Calculated properties

1. Nb14AlSn (P4/mmm): DFT-r2SCAN abs. cross section per particle volume (small sphere in water, 400–700 nm) 13 μm²/μm³, abs. cross section per particle volume (small sphere in water, 700–1350 nm) 3.3 μm²/μm³
2. PdPtGa (Pnma): DFT-r2SCAN abs. cross section per particle volume (small sphere in water, 400–700 nm) 18 μm²/μm³, abs. cross section per particle volume (small sphere in water, 700–1350 nm) 4.5 μm²/μm³
3. Ba2Pd6AuGe (C2/m): DFT-r2SCAN abs. cross section per particle volume (small sphere in water, 400–700 nm) 17 μm²/μm³, abs. cross section per particle volume (small sphere in water, 700–1350 nm) 5.4 μm²/μm³
4. SrFeAl3 (Pm-3m): DFT-r2SCAN abs. cross section per particle volume (small sphere in water, 400–700 nm) 8.7 μm²/μm³, abs. cross section per particle volume (small sphere in water, 700–1350 nm) 2.7 μm²/μm³
5. Ba2Pt2Cu (Immm): DFT-r2SCAN abs. cross section per particle volume (small sphere in water, 400–700 nm) 16 μm²/μm³, abs. cross section per particle volume (small sphere in water, 700–1350 nm) 6.1 μm²/μm³
6. BaLaRu2Ge2 (P4mm): DFT-r2SCAN abs. cross section per particle volume (small sphere in water, 400–700 nm) 14 μm²/μm³, abs. cross section per particle volume (small sphere in water, 700–1350 nm) 5.8 μm²/μm³
7. Zr2AgGa2 (P4/mbm): DFT-r2SCAN abs. cross section per particle volume (small sphere in water, 400–700 nm) 15 μm²/μm³, abs. cross section per particle volume (small sphere in water, 700–1350 nm) 5.0 μm²/μm³
8. Zr2Co3Pt (R-3m): DFT-r2SCAN abs. cross section per particle volume (small sphere in water, 400–700 nm) 13 μm²/μm³, abs. cross section per particle volume (small sphere in water, 700–1350 nm) 3.4 μm²/μm³
9. SrNiSnAs (Cmcm): DFT-r2SCAN abs. cross section per particle volume (small sphere in water, 400–700 nm) 20 μm²/μm³, abs. cross section per particle volume (small sphere in water, 700–1350 nm) 8.0 μm²/μm³
10. MoNiIr (Imm2): DFT-r2SCAN abs. cross section per particle volume (small sphere in water, 400–700 nm) 7.8 μm²/μm³, abs. cross section per particle volume (small sphere in water, 700–1350 nm) 2.8 μm²/μm³
11. BaZn12 (I4/mmm): DFT-r2SCAN abs. cross section per particle volume (small sphere in water, 400–700 nm) 7.6 μm²/μm³, abs. cross section per particle volume (small sphere in water, 700–1350 nm) 2.5 μm²/μm³
12. CaCuSn (Pnma): DFT-r2SCAN abs. cross section per particle volume (small sphere in water, 400–700 nm) 16 μm²/μm³, abs. cross section per particle volume (small sphere in water, 700–1350 nm) 9.0 μm²/μm³
13. Mg2PdSn2 (C2/m): DFT-r2SCAN abs. cross section per particle volume (small sphere in water, 400–700 nm) 14 μm²/μm³, abs. cross section per particle volume (small sphere in water, 700–1350 nm) 5.6 μm²/μm³
14. La2TiRh4Si3 (P-4m2): DFT-r2SCAN abs. cross section per particle volume (small sphere in water, 400–700 nm) 13 μm²/μm³, abs. cross section per particle volume (small sphere in water, 700–1350 nm) 6.0 μm²/μm³
15. CuGa2Se4 (P-42m): DFT-r2SCAN abs. cross section per particle volume (small sphere in water, 400–700 nm) 3.7 μm²/μm³, abs. cross section per particle volume (small sphere in water, 700–1350 nm) 14 μm²/μm³
16. V2ZnAl (P4/mmm): DFT-r2SCAN abs. cross section per particle volume (small sphere in water, 400–700 nm) 9.2 μm²/μm³, abs. cross section per particle volume (small sphere in water, 700–1350 nm) 3.3 μm²/μm³